crystal, system, theory, Ge displacement from the ideal lattice site [Å]
β-carborundum, "Ge at the C position, zero net charge", DFT-r2SCAN, 0.00